1. AlBiS in Cmc21, -3% biaxial strain in the (001) plane, other dimensions held: PBEsol (remark: doubtful) strain-induced change in total energy 16.62 meV atom⁻¹
2. AlGa₂N₃Ti₆ in C2/m, No. 12: PBEsol bulk modulus K 165 GPa
3. PbZnSnS3 in P3m1, on the lattice of PbCdSnS3: HSE06 theoretical band gap E_g 0.74 eV
4. K2TaBr6 in Fm-3m, +1.5% biaxial strain in the (001) plane: r²SCAN DOS within ~0.2 eV of E_F 0.995 states/eV per atom, strain-induced change in total energy 0.794 meV atom⁻¹, average in-plane normal stress (+ tensile, − compressive) 0.259 GPa
5. F₇Na₃Ru in Cm, No. 8, on the lattice of Ag3RuF7: r²SCAN largest local spin magnetic moment μ_spin 1.636 μB
6. Cl₆CrMgRb in P312, No. 149: r²SCAN heat of formation -1.90 eV/atom
7. CoGeHf in Pnma, No. 62, +2.4% biaxial strain in the (001) plane, other dimensions held: MACE-MPA-0 (machine-learned potential) strain-induced change in total energy 18.52 meV atom⁻¹, average in-plane normal stress (+ tensile, − compressive) 7.599 GPa
8. Ge6SnSSe6 in R3m: r²SCAN cell length a 3.924 Å, lattice constant c 75.76 Å, D_calc 5.228 g/cm^3, mean nearest-neighbour distance 2.637 Å